Formula	System	Method	Shortest oxygen–copper distance, from the molecule to the surface [Å]	Shortest chlorine–copper distance, from the molecule to the surface [Å]	Shortest molybdenum–copper distance, from the molecule to the surface [Å]	Height of the precursor Mo atom above the topmost heavy atom of the undisturbed layer [Å]	Adsorbate net charge from Bader analysis [e]
clean (111) surface of copper	MoO2Cl2 adsorbed on a full inhibitor layer of acetylacetone (enol) (bound by Hacac → C5H7O2* + ½ H2; 2.7 per nm²), less one molecule per cell,, 1.48 nm² periodic slab model	r²SCAN+rVV10	2.03	2.35	2.59	-1.2	-0.99